Ir4Ag2B3 (space group No. 38)
functional: DFT (r2SCAN)
wavelength of the reflectance dip: 550 nm
reflectance at the dip: 43 %